We ran MACE-MPA-0 (machine-learned potential) on FePd2PtNi4 in P2/m, No. 10 and found that its shear modulus (Hill average) is 80.77 GPa, its Young's modulus (Hill average) is 213.0 GPa, its highest zone-centre vibration of the computed cell is 244.4 cm⁻¹, its energy relative to the Pmmm order is 6.871 meV/atom, its Poisson's ratio (Hill average) is 0.319 and its longitudinal speed of sound in a polycrystal is 5.207 km/s.
We ran SevenNet-l3i5 (machine-learned potential) on YTiBr6 in Fm-3m, No. 225 and found that its shear modulus (Hill average) is 15.36 GPa, its Young's modulus (Hill average) is 39.58 GPa, its elastic constant C11 is 77.09 GPa, its elastic constant C12 is 8.33 GPa, its elastic constant C44 is 8.33 GPa and its Poisson's ratio (Hill average) is 0.289.
We ran PBEsol on B4NP2As in Pmm2, No. 25 and found that its shear modulus (Hill average) is 145.7 GPa, its Young's modulus (Hill average) is 345.9 GPa, its Poisson's ratio (Hill average) is 0.187, its Vickers hardness (empirical estimate) is 21.99 GPa and its longitudinal speed of sound in a polycrystal is 9.938 km/s.
When AuCuF6 in R-3, No. 148 is calculated with SevenNet-l3i5 (machine-learned potential), the shear modulus (Hill average) is 12.42 GPa, the Young's modulus (Hill average) is 31.75 GPa, the elastic constant C11 is 35.06 GPa, the elastic constant C12 is 7.86 GPa, the elastic constant C13 is 23.36 GPa and the elastic constant C33 is 57.78 GPa.
We ran LDA on CsMg4PAs2 in P4/mmm, No. 123 and found that its shear modulus (Hill average) is 23.27 GPa, its Young's modulus (Hill average) is 56.67 GPa, its elastic constant C11 is 89.15 GPa, its elastic constant C12 is 17.29 GPa and its elastic constant C13 is 13.89 GPa.
We ran PET-MAD-S 1.6 (machine-learned potential) on PbCdSn2Se4 in Imma and found that its shear modulus (Hill average) is 24.04 GPa, its Young's modulus (Hill average) is 62.41 GPa, its highest zone-centre vibration of the computed cell is 148.2 cm⁻¹, its energy relative to the P2/m order is -0.146 meV/atom, its Poisson's ratio (Hill average) is 0.298 and its longitudinal speed of sound in a polycrystal is 3.518 km/s.
We ran PBEsol on LiGaSe2 in P-4m2, No. 115 and found that its shear modulus (Hill average) is 17.00 GPa, its Young's modulus (Hill average) is 44.87 GPa, its elastic constant C11 is 90.51 GPa, its elastic constant C12 is 13.10 GPa and its elastic constant C13 is 28.57 GPa.
When PbFCl-type YSF is calculated with PET-OMAD-S+D3(BJ) (machine-learned potential), the shear modulus (Hill average) is 65.81 GPa, the Young's modulus (Hill average) is 166.5 GPa, the elastic constant C11 is 194.9 GPa, the elastic constant C12 is 76.65 GPa, the elastic constant C13 is 80.99 GPa and the elastic constant C33 is 194.0 GPa.